First-principles data

## tetragonal CaYAlO4 (space group I4mm, tetragonal)
r2SCAN meta-GGA results
VB1–VB2 splitting: 0.10 eV

## monoclinic Ba2MoO3F4 (space group Cc, monoclinic)
r2SCAN meta-GGA results
VB1–VB2 splitting: 0.01 eV